Calculated properties

crystal & case & method & remark & log₁₀ Dq (cm² s⁻¹), q = +1, at 100 °C & log₁₀ Dq (cm² s⁻¹), q = +1, at 200 °C & log₁₀ Dq (cm² s⁻¹), q = +1, at 300 °C & log₁₀ Dq (cm² s⁻¹), q = +1, at 400 °C \\
\hline
a-InGaZnO4 (cooled at 3 K/ps) with interstitial H & realization no. 3 of the 168-atom cell & HSE06 + transition-state theory with r2SCAN prefactors & a learned potential made the glass; the activation energy is too high, to judge by measurements & -16.4 & -13.3 & -11.4 & -10.0 \\